Simulation summary

Crystal  Case  Theory  Remark  Molecular adsorption energy, E(surface + molecule) − E(surface) − E(molecule) [eV]
clean tungsten (110) surface  (cyclopentadienyl)tris(dimethylamido)hafnium adsorbed on a full inhibitor layer of benzenethiol (bound by PhSH → C6H5* + S* + ½ H2; 2.0 per nm²), 1.48 nm² cell  r2SCAN+rVV10  not checked against measurements  -1.05
Si(100)-(2×1) with two H per dimer, one on each dimer atom  bis(ethylcyclopentadienyl)ruthenium adsorbed on a full inhibitor layer of butylphosphonic acid (bound by BuPO3H2 + H* → PC4H10O3* + H2; 5.1 per nm²), less one molecule per cell,, 1.18 nm² cell  HSE06-D3(BJ)//r2SCAN+rVV10  not checked against measurements  -0.75
amorphous TiO2 with 4.1 OH per nm²  tetrakis(dimethylamido)hafnium adsorbed on a full inhibitor layer of butylphosphonic acid (bound by BuPO3H2 + OH* → PC4H10O3* + H2O; 3.4 per nm²), less one molecule per cell,, 1.46 nm² cell  r2SCAN+rVV10  not checked against measurements; a better pose may have been missed; one patch of a glass that a learned potential made; the adsorbed precursor has a lower state, perhaps behind a barrier; the reference layer relaxed to a lower form  -0.75
Si0.5Ge0.5(100), with OH on each dimer's Si and H on its Ge, on alternate sides of the row  butanethiol adsorbed, 1.22 nm² cell  r2SCAN+rVV10  not checked against measurements; one random arrangement of the alloy  -0.68
clean ruthenium (0001) surface  RuO4 adsorbed on a full inhibitor layer of hexafluoroacetylacetone (enol) (bound by Hhfac → C5HO2F6* + ½ H2; 2.5 per nm²), 1.57 nm² cell  rev-vdW-DF2//r2SCAN+rVV10  not checked against measurements; it binds more strongly between the inhibitors  -0.23
amorphous SiO2 with 4.1 OH/nm²  bis(cyclopentadienyl)dimethylhafnium adsorbed on a full inhibitor layer of acetic acid (bound by AcOH + OH* → C2H3O2* + H2O; 3.4 per nm²), 1.45 nm² cell  r2SCAN+rVV10  not checked against measurements; one patch of a glass that a learned potential made; the slab has a lower form  -0.80
amorphous Si3N4 with surface densities of 4.3 NH2 and 4.3 NH per nm²  Hf(NO3)4 adsorbed on a full inhibitor layer of acetic acid (bound by AcOH + NH2* → C2H3O2* + NH3; 4.3 per nm²), 1.16 nm² cell  r2SCAN+rVV10  not checked against measurements; one patch of a glass that a learned potential made; the slab has a lower form  -1.35
amorphous Al2O3 with 7.2 OH/nm²  MoO2Cl2 adsorbed on a full inhibitor layer of pyrrole (bound by pyrrole + OH* → C4H4N* + H2O; 2.7 per nm²), 1.11 nm² cell  rev-vdW-DF2//r2SCAN+rVV10  not checked against measurements; one patch of a glass that a learned potential made; the slab has a lower form  -0.97
bare Cu(111)  CF3COOH adsorbed, 0.88 nm² cell  RPBE//r2SCAN+rVV10  not checked against measurements  0.18
bare Pt(111)  HfCl4 adsorbed on a full inhibitor layer of 3-hexyne (bound by hexyne → C6H9* + ½ H2; 3.0 per nm²), less one molecule per cell,, 1.67 nm² cell  optB88-vdW//r2SCAN+rVV10  not checked against measurements  -1.21
TiN (100), bare  H2 adsorbed on a full inhibitor layer of ethanol (bound by EtOH → C2H5O* + ½ H2; 6.7 per nm²), 1.78 nm² cell  rev-vdW-DF2//r2SCAN+rVV10  r2SCAN+rVV10 missed its lab check on layers' densities and losses  0.04
amorphous MoO3 with 4.1 OH/nm² (model of the native oxide on Mo)  MoOCl4 adsorbed, 1.46 nm² cell  rev-vdW-DF2//r2SCAN+rVV10  not checked against measurements; one patch of a glass that a learned potential made  -0.78
hydroxylated monoclinic ZrO2(-111), with 4.5 bridging OH per nm²  MoO2Cl2 adsorbed on a full inhibitor layer of aniline (bound by aniline + OH* → C6H6N* + H2O; 2.3 per nm²), 1.33 nm² cell  r2SCAN+rVV10  not checked against measurements  -2.20
clean iridium (111) surface  aniline adsorbed, 1.02 nm² cell  RPBE//r2SCAN+rVV10  not checked against measurements  -0.28
clean molybdenum (110) surface  isopropanol adsorbed, 1.12 nm² cell  RPBE//r2SCAN+rVV10  not checked against measurements  -0.13
amorphous HfO2 with 6.7 OH/nm²  methoxo(methyl)bis(methylcyclopentadienyl)hafnium adsorbed on a full inhibitor layer of trimethoxy(propyl)silane (bound by Si(nPr)(OMe)3 + H* → SiC5H13O2* + CH4O; 2.5 per nm²), less one molecule per cell,, 1.19 nm² cell  ωB97M-V//r2SCAN+rVV10  not checked against measurements; one patch of a glass that a learned potential made  -1.27
wurtzite CoO(0001) with 5.7 bridging OH per nm² (a model of cobalt's native oxide)  tricarbonyl(trimethylenemethane)ruthenium adsorbed on a full inhibitor layer of acetylacetone (enol) (bound by Hacac + OH* → C5H7O2* + H2O; 2.8 per nm²), 1.40 nm² cell  HSE06-D3(BJ)//r2SCAN+rVV10  not checked against measurements  -0.53